Simulation summary

orthorhombic Lu5Ga3O (Fmmm), point defect Va_Lu^× (4-fold site), 36-atom cell, from the pure elements by rev-vdW-DF2 (remark: doubtful: it includes the strain energy of another functional's geometry) → formation enthalpy 2.3 eV
monoclinic Rb2Cd2OSe2 (C2/m), point defect Va_O^×, 28-atom cell, from the pure elements by PBEsol → formation enthalpy 2.7 eV
orthorhombic YTa2N4 (Cmcm), point defect Va_Y^×, 42-atom cell, from the pure elements by r²SCAN → formation enthalpy 4.3 eV
triclinic Zr4Ti3N7 (P-1), point defect Zr_Ti^× (site 1 of 2), 28-atom cell, from the pure elements by r²SCAN+SOC (remark: doubtful: it includes the strain energy of another functional's geometry) → formation enthalpy 0.0 eV
cubic Sr2TiTaO6 (Fm-3m), point defect Va_O^×, 30-atom cell, from the pure elements by PBEsol → formation enthalpy 6.5 eV
tetragonal Cs2TcBr4I2 (I4/mmm), point defect Va_Cs^×, 36-atom cell, from the pure elements by r²SCAN+SOC (remark: doubtful: it includes the strain energy of another functional's geometry) → formation enthalpy 4.2 eV
ScNb2Si2 (P4/mbm), neutral Si vacancy, 30-atom cell, from the pure elements by HSE06 (remark: doubtful: it includes the strain energy of another functional's geometry) → formation enthalpy 4.1 eV
tetragonal La8Ge5Sb (I-4), point defect Va_La^× (9-fold site), 28-atom cell, from the pure elements by HSE06 (remark: doubtful: it includes the strain energy of another functional's geometry) → formation enthalpy 2.8 eV
monoclinic Ba4Bi2O (P2_1/m), point defect Va_Ba^× (site 2 of 3), 28-atom cell, from the pure elements by r²SCAN+D3(BJ) (remark: doubtful: the cell, or its vacuum, may be too small for this result) → formation enthalpy 3.7 eV
rhombohedral ScAgTe2 (R3m), point defect Sc_Ag^×, 28-atom cell, from the pure elements by LDA (remark: doubtful: it includes the strain energy of another functional's geometry) → formation enthalpy -1.1 eV
orthorhombic ordered Hf0.5Zr0.5Cu3 (Pmm2), point defect Va_Cu^× (site 4 of 4), 32-atom cell, from the pure elements by PET-OMat-S (machine-learned potential) → formation enthalpy 1.0 eV
Sr2Ti2O5 (P4/mmm), neutral Sr vacancy (8-fold site), 36-atom cell, from the pure elements by PBEsol → formation enthalpy 3.5 eV
hexagonal Nb4GeC2Sb (P-6m2), point defect Sb_i^×, 32-atom cell, from the pure elements by r²SCAN+SOC (remark: doubtful: it includes the strain energy of another functional's geometry) → formation enthalpy 3.9 eV
parkerite-type Ni3Bi2Se2, point defect Se_Bi^× (site 1 of 2), 28-atom cell, from the pure elements by r²SCAN+rVV10 → formation enthalpy 0.1 eV
orthorhombic Sc5Co2As (Fmmm), point defect As_Co^×, 32-atom cell, from the pure elements by r²SCAN → formation enthalpy -2.9 eV
cubic Hf4BN3 (Pm-3m), point defect Va_N^×, 32-atom cell, from the pure elements by r²SCAN+SOC (remark: doubtful: it includes the strain energy of another functional's geometry) → formation enthalpy 3.8 eV
orthorhombic RbTl3I4 (Cmmm), point defect O_i^×, 32-atom cell, from the pure elements by HSE06 (remark: doubtful: it includes the strain energy of another functional's geometry) → formation enthalpy 0.8 eV
tetragonal Ba2MgAg3Zn4 (P-4m2), point defect Zn_i^×, 30-atom cell, from the pure elements by LDA (remark: doubtful: it includes the strain energy of another functional's geometry) → formation enthalpy 0.1 eV
tetragonal HfZrSn2S8 (I-4m2), point defect Hf_Sn^× (site 1 of 2), 24-atom cell, from the pure elements by vdW-DF3-opt2 (remark: doubtful: it includes the strain energy of another functional's geometry) → formation enthalpy -2.6 eV
trigonal SrPtPoO6 (P312), point defect Va_O^×, 27-atom cell, from the pure elements by LDA (remark: doubtful: it includes the strain energy of another functional's geometry) → formation enthalpy 2.6 eV
orthorhombic HfWMo2Si8 (Cmmm), point defect Va_Si^× (next to 1 Hf, 4 Mo and 5 Si), 24-atom cell, from the pure elements by PBEsol → formation enthalpy 3.1 eV
orthorhombic Sc4IrAl3 (Pmmm), point defect Va_Al^× (next to 6 Al and 8 Sc), 32-atom cell, from the pure elements by r²SCAN+SOC → formation enthalpy 1.8 eV
tetragonal YRhAu2 (I4/mmm), point defect Rh_i^×, 36-atom cell, from the pure elements by PET-OMat-S (machine-learned potential) → formation enthalpy 3.3 eV
tetragonal Ti2SiAs3 (P-4m2), point defect Va_As^× (8-fold site), 48-atom cell, from the pure elements by HSE06 (remark: doubtful: it includes the strain energy of another functional's geometry) → formation enthalpy 1.7 eV